Computed values

According to DFT (r2SCAN), the (101) Hf2Ge surface [#140] (10.2 Å thick) has an average nearest-neighbor distance of 2.748 Å, a z_max − z_min of the slab's atomic positions of 8.672 Å and a minimum nearest-neighbour distance of 2.665 Å. At the DFT (r2SCAN) level, the (10-10) Sc2TeSe surface [#166] (11.4 Å thick) shows an average nearest-neighbor distance of 2.707 Å, a z_max − z_min of the slab's atomic positions of 12.19 Å and a minimum nearest-neighbour distance of 2.595 Å. According to DFT (r2SCAN), the (110) Sc6N5 surface [#12] (9.1 Å thick) has an average nearest-neighbor distance of 2.110 Å, a z_max − z_min of the slab's atomic positions of 8.174 Å and a minimum nearest-neighbour distance of 2.029 Å. At the HSE06+D3 level, an atomically thin sheet of HfZrTiS6 [#8] (1L nanosheet) shows an average nearest-neighbor distance of 2.474 Å, a distance between the outermost atomic planes of 2.936 Å, an a-axis length of 3.567 Å and a b of 18.51 Å. According to DFT (r2SCAN), the (110) Ca2YZn3 surface [#123] (7.6 Å thick) has an average nearest-neighbor distance of 3.039 Å, a z_max − z_min of the slab's atomic positions of 5.312 Å and a minimum nearest-neighbour distance of 2.943 Å. At the DFT (r2SCAN) level, the (110) surface of Hf4ZrC5 [I4/m] (15.5 Å film) shows an average nearest-neighbor distance of 2.233 Å, a z_max − z_min of the slab's atomic positions of 14.43 Å and a minimum nearest-neighbour distance of 2.085 Å. According to DFT (r2SCAN), the (101) Sr6Sb3O2 surface [#139] (9.7 Å thick) has an average nearest-neighbor distance of 2.704 Å, a z_max − z_min of the slab's atomic positions of 8.959 Å and a minimum nearest-neighbour distance of 2.363 Å. According to DFT (r2SCAN), the (001) V4Rh4Co surface [#139] (5.5 Å thick) (remark: doubtful) has an average nearest-neighbor distance of 2.545 Å, a z_max − z_min of the slab's atomic positions of 3.715 Å and a minimum nearest-neighbour distance of 2.527 Å. According to DFT (r2SCAN), the (10-10) Ca3AuSn3Ge2 surface [#189] (13.0 Å thick) has an average nearest-neighbor distance of 2.896 Å, a z_max − z_min of the slab's atomic positions of 11.44 Å and a minimum nearest-neighbour distance of 2.771 Å. According to DFT (r2SCAN), the (11-20) Pt3Cu4Al surface [#160] (5.4 Å thick) has an average nearest-neighbor distance of 2.470 Å, a z_max − z_min of the slab's atomic positions of 4.336 Å and a minimum nearest-neighbour distance of 2.383 Å. According to DFT (PBEsol), a (001)-oriented film of YIr4Ga6 (thickness t ≈ 9 Å (ordered-cell indices), Al substitution at the outermost Ga sites) has an average nearest-neighbor distance of 2.490 Å, a distance between the outermost atomic planes of 8.032 Å and a minimum distance d_min from a substitution site to any atom in the rest of the slab of 2.487 Å. According to DFT (r2SCAN), the (010) AgCu9 surface [#12] (3.6 Å thick) has an average nearest-neighbor distance of 2.445 Å, a z_max − z_min of the slab's atomic positions of 2.430 Å and a minimum nearest-neighbour distance of 2.416 Å. According to DFT (r2SCAN), the (010) B5P2AsSb2 surface [#44] (3.4 Å thick) has an average nearest-neighbor distance of 1.936 Å, a z_max − z_min of the slab's atomic positions of 6.865 Å and a minimum nearest-neighbour distance of 1.826 Å. According to hybrid DFT (HSE06), the (11-20) surface of NiAs-type MgSe [P63/mmc] (11.5 Å film) has an average nearest-neighbor distance of 2.633 Å, a z_max − z_min of the slab's atomic positions of 10.09 Å and a minimum nearest-neighbour distance of 2.583 Å. At the DFT (r2SCAN) level, the (100) surface of SrNbO3 [Pnma] (8.5 Å film) shows an average nearest-neighbor distance of 2.077 Å, a z_max − z_min of the slab's atomic positions of 7.640 Å and a minimum nearest-neighbour distance of 1.845 Å. According to DFT (PBEsol), a (101)-oriented film of CrAl4 (approximately 12 Å in thickness, {215}-oriented in the parent tetragonal frame, indium in place of the outermost aluminum) has an average nearest-neighbor distance of 2.634 Å, a distance between the outermost atomic planes of 12.21 Å and a minimum distance d_min from a substitution site to any atom in the rest of the slab of 2.836 Å.